First-principles data

At the r2SCAN meta-GGA level, Cu2K6O5 in C2/m, no. 12 shows a nearest neighbours (Cu–O) of 1.84 Å and a nearest neighbours (K–O) of 2.57 Å.
According to r²SCAN+rVV10, AgVO3·H2O in Pnma, no. 62 has a nearest neighbours (O–H) of 0.98 Å, a nearest neighbours (V–O) of 1.63 Å and a nearest neighbours (Ag–O) of 2.19 Å.